Simulation summary

4H-SiC in P6₃mc, point defect Au(Si), Si_h site, net magnetic moment 2 μB when the charge is +1 and 3 μB when it is 0 | HISS (remark: such barriers missed their lab check, and real ones can be far lower) | classical capture barrier from the configuration-coordinate curves (hole capture at charge 0) 0.14 eV | Marcus capture barrier (hole capture at charge 0) 0.12 eV
monoclinic HfO2 in P21/c, C on O's site, on the O site with 3 Hf neighbours at a mean 2.08 Å, net spin 1 μB at charge +3 and 0 μB at charge +2 | HISS (remark: it has rearranged away from the named sites; one charge is never the lowest (negative U); the spin is unsure; such barriers missed their lab check, and real ones can be far lower) | classical capture barrier from the configuration-coordinate curves (electron capture at charge +3) 0.85 eV | Marcus capture barrier (electron capture at charge +3) 0.61 eV
Si-I, (Au(Si)–Sb(Si)) defect complex, total spin moment of 1 μB in the +1 charge state and 2 μB in the 0 charge state | HSE06 (remark: the spin is unsure; from an extrapolated curve; such barriers missed their lab check, and real ones can be far lower) | classical capture barrier from the configuration-coordinate curves (hole capture at charge 0) 0.09 eV
alpha-Al2O3 in R-3c, Ir on Al's site, net spin 1 μB at charge +1 and 0 μB at charge 0 | HISS (remark: such barriers missed their lab check, and real ones can be far lower) | classical capture barrier from the configuration-coordinate curves (hole capture at charge 0) 0.82 eV | Marcus capture barrier (hole capture at charge 0) 0.80 eV
α-quartz SiO₂, (S(O)–V(O)) defect complex, net magnetization 1 μB (q = +1), 0 μB (q = 0), metastable geometry for q = +1 | DD-r²SCAN (remark: one charge is never the lowest (negative U); from an extrapolated curve; such barriers missed their lab check, and real ones can be far lower) | classical capture barrier from the configuration-coordinate curves (hole capture at charge 0) 1.21 eV
β-Ga₂O₃, point defect W(Ga), Ga sublattice position coordinated by 6 O atoms, mean separation 2.00 Å, total spin magnetization 0 μB (charge state +3), 1 μB (charge state +2) | DD-r²SCAN (remark: the host also self-traps holes; such barriers missed their lab check, and real ones can be far lower) | classical capture barrier from the configuration-coordinate curves (hole capture at charge +2) 0.41 eV | Marcus capture barrier (hole capture at charge +2) 0.34 eV
beta-Si₃N₄, point defect Sb(Si), total spin moment of 0 μB in the -1 charge state and 1 μB in the -2 charge state | HISS (remark: it has rearranged away from the named sites; such barriers missed their lab check, and real ones can be far lower) | classical capture barrier from the configuration-coordinate curves (electron capture at charge -1) 0.01 eV | Marcus capture barrier (electron capture at charge -1) 0.01 eV
wurtzite AlN, point defect Zr(Al), total spin moment of 1 μB in the 0 charge state and 2 μB in the -1 charge state | HSE06 (remark: such barriers missed their lab check, and real ones can be far lower) | classical capture barrier from the configuration-coordinate curves (electron capture at charge 0) 0.04 eV | Marcus capture barrier (electron capture at charge 0) 0.04 eV
zinc-blende Si₀.₅Ge₀.₅, point defect Hg(Si), ordered compound, not a random alloy, M_tot(q = -1) = 1 μB, M_tot(q = -2) = 0 μB | HISS (remark: such barriers missed their lab check, and real ones can be far lower) | classical capture barrier from the configuration-coordinate curves (electron capture at charge -1) 0.24 eV | Marcus capture barrier (electron capture at charge -1) 0.28 eV | Marcus capture barrier (hole capture at charge -2) 0.60 eV
monoclinic ZrO2 in P21/c, S on O's site, on the O site with 3 Zr neighbours at a mean 2.09 Å, net spin 1 μB at charge +1 and 0 μB at charge 0 | DD-r²SCAN (remark: it has rearranged away from the named sites; one charge is never the lowest (negative U); from an extrapolated curve; such barriers missed their lab check, and real ones can be far lower) | classical capture barrier from the configuration-coordinate curves (electron capture at charge +1) 1.06 eV
bixbyite In₂O₃, point defect P(O), total spin moment of 1 μB in the +2 charge state and 0 μB in the +1 charge state | r2SCAN (remark: it has rearranged away from the named sites; one charge is never the lowest (negative U); such barriers missed their lab check, and real ones can be far lower) | classical capture barrier from the configuration-coordinate curves (electron capture at charge +2) 0.00 eV | Marcus capture barrier (electron capture at charge +2) 0.00 eV
hexagonal GaN, point defect Oᵢ, total spin moment of 1 μB in the +1 charge state and 0 μB in the 0 charge state | r2SCAN (remark: the same atoms are lower as another defect; from an extrapolated curve; such barriers missed their lab check, and real ones can be far lower) | classical capture barrier from the configuration-coordinate curves (hole capture at charge 0) 0.07 eV | Marcus capture barrier (hole capture at charge 0) 0.03 eV
diamond-cubic Ge in Fd-3m, point defect Hᵢ, net magnetization 1 μB (q = 0), 0 μB (q = -1), metastable geometry for q = 0 | HSE06 (remark: one charge is never the lowest (negative U); from an extrapolated curve; such barriers missed their lab check, and real ones can be far lower) | classical capture barrier from the configuration-coordinate curves (electron capture at charge 0) 0.63 eV | Marcus capture barrier (electron capture at charge 0) 0.84 eV | classical capture barrier from the configuration-coordinate curves (hole capture at charge -1) 0.00 eV | Marcus capture barrier (hole capture at charge -1) 0.00 eV
HfZrO4 in Pc, vacancy of Zr, net spin 0 μB at charge 0 and 1 μB at charge -1 | HISS (remark: the same atoms are lower as another defect; a lower electronic state was found; one vibration describes it poorly; from an extrapolated curve; such barriers missed their lab check, and real ones can be far lower) | classical capture barrier from the configuration-coordinate curves (electron capture at charge 0) 0.05 eV | Marcus capture barrier (electron capture at charge 0) 0.01 eV
InGaZnO₄ in P2/m, (Al(Zn)–V(O)) defect complex, cation-ordered structure, O site coordinated by 3 In + 1 Zn, average distance 2.12 Å, total magnetic moment 1 μB for q = +2 and 0 μB for q = +1, metastable configuration for q = +1 | HSE06 (remark: one charge is never the lowest (negative U); the pair isn't bound at some charges; such barriers missed their lab check, and real ones can be far lower) | classical capture barrier from the configuration-coordinate curves (electron capture at charge +2) 0.01 eV | Marcus capture barrier (electron capture at charge +2) 0.02 eV | classical capture barrier from the configuration-coordinate curves (hole capture at charge +1) 0.61 eV | Marcus capture barrier (hole capture at charge +1) 0.83 eV